Computed values

Formula  Symmetry  System  Theory  Result
AgBr4Sc  No. 10  2D slab, 1 layer thick  PBE+D3(BJ)  mean distance to the nearest neighbour 2.680 Å; height between the outermost atoms 3.207 Å; lattice constant a 3.897 Å; lattice constant b 7.055 Å
AgP2  P21/c  (001) surface, 14.2 Å film  PBEsol  mean distance to the nearest neighbour 2.261 Å; distance between the film's outermost nuclei 13.12 Å; shortest distance between two atoms 2.106 Å